According to HSE06, La on Hf's site next to a vacancy of O in monoclinic HfO2 [P21/c] (charge 0, spin 1/2, on the O site with 3 Hf at a mean 2.08 Å, about C1 symmetry, nucleus: Hf with 7 O at 2.03 to 2.26 Å, 3.52 Å from the atom with the most spin) (remark: hardly checked against measurements for such a metal; the orbital term is left out, and may be large; the isotropic part lacks core polarization) has an isotropic hyperfine coupling constant of ¹⁷⁷Hf of 13.9 MHz and a dipolar ¹⁷⁷Hf hyperfine coupling constant T (A∥ = a_iso + 2T) of 0.62 MHz.